compound & symmetry & case & method & remark & energy of substitution [eV] \\
\hline
2H-SiC & P6_3mc, no. 186 & As replacing C (AsC), under +1.5% of biaxial strain in the (0001) plane, 1 in 18 & MACE-MPA-0 (machine-learned potential) & - & 2.92 \\
ZrTiN2 & R-3m, no. 166 & Sn replacing Ti (SnTi), 1 in 7 & DFT-PBEsol & doubtful: it includes the strain energy of another functional's geometry & 6.51 \\
In5Al3P4As4 & P1, no. 1 & Sn replacing In (SnIn) (site 2 of 5), 1 in 10 & DFT-PBEsol & doubtful & 0.88 \\
TiSn3S6Se2 & Cm, no. 8 & Cl replacing Se (ClSe) (next to 2 Sn and 1 Ti), 1 in 4 & DFT-PBE & - & -1.46 \\
GeSi4C & P3m1, no. 156 & In replacing Ge (InGe), under -2% of biaxial strain in the (0001) plane (on the ordered crystal's own axes), 1 in 4 & PET-OMat-S (machine-learned potential) & - & 1.21 \\
Ge7Si5 & P3m1, no. 156 & B replacing Si (BSi) (site 2 of 5), 1 in 15 & DFT-PBE & - & 0.85 \\
MnAlO3 & P-1, no. 2 & F replacing O (FO) (site 2 of 3), 1 in 18 & DFT-r2SCAN & - & -0.55 \\
MgCdHgS3 & P3m1, no. 156 & In replacing Hg (InHg), 1 in 4 & PBE+D3(BJ) & doubtful: it includes the strain energy of another functional's geometry & -0.20 \\
Pb2ZrTiO6 & Pm, no. 6 & N replacing O (NO) (next to 2 Zr), 1 in 18 & AM05 & doubtful: it includes the strain energy of another functional's geometry & 4.90 \\
Al2Bi2Te3 & R-3m, no. 166 & Br replacing Te (BrTe) (3-fold site), 1 in 12 & DFT (LDA) & doubtful: it includes the strain energy of another functional's geometry & -0.95 \\
Ti2CO & R-3m, no. 166 & P replacing C (PC), 1 in 7 & DFT-PBE & doubtful: it includes the strain energy of another functional's geometry & 1.98 \\
MgZn5Te6 & P1, no. 1 & I replacing Te (ITe) (site 6 of 6), 1 in 12 & WC & doubtful: it includes the strain energy of another functional's geometry & 0.94 \\
ZnN2O6 & Pa-3, no. 205 & Ga replacing Zn (GaZn), 1 in 4 & RPBE & doubtful: it includes the strain energy of another functional's geometry & 1.89 \\
GeBi2Te4 & - & As replacing Te (AsTe) (next to 3 Bi) in a sheet, 1 in 16 & PET-OMat-S (machine-learned potential) & - & 0.50 \\
Pb2MgSeTe2 & P3m1, no. 156 & Ag replacing Pb (AgPb) (next to 6 Te), 1 in 8 & DFT-PBEsol & - & 1.19 \\
GeSi3 & P-4m2, no. 115 & B replacing Si (BSi) (next to 4 Si), 1 in 24 & PET-OMat-S (machine-learned potential) & - & 0.47 \\